Within ωB97M-V/SMD//B3LYP-D4 with no outer waters, [Au(C$_3$H$_3$O$_4$)(H$_2$O)] in water (linear, singlet, ligand bound by 1 carboxyl O, protonated at carboxyl O; ligand, in any protonation state: malonate) is found to have an intrinsic atomic orbital (IAO) charge of the Au atom of 0.55 e, a Knizia IAO charge on the malonate ligand of -0.74 e, a net IAO charge on the coordinated water molecule of 0.18 e and an IAO partial charge of the most positively charged hydrogen atom of 0.454 e.
[Au(CH$_2$N$_5$)$_2$]⁻(aq) (linear, singlet, ligand bound by 2 ring N; ligand, in any protonation state: 5-aminotetrazolate) was studied in ωB97M-V/SMD//B3LYP-D4 with no outer waters, where its intrinsic atomic orbital (IAO) charge of the Au atom equals 0.47 e, its mean intrinsic atomic orbital charge per 5-aminotetrazolate ligand equals -0.73 e and its IAO partial charge of the most positively charged hydrogen atom equals 0.339 e.